DFT results

TlI3 (Pnma), (001) surface, 9.6 Å film; r2SCAN; electron affinity: 4.42 eV
tetragonal AlCd₂AgSe₄ (I-42m, #121), (100) facet, 9.0 Å thin film; r2SCAN; electron affinity: 4.65 eV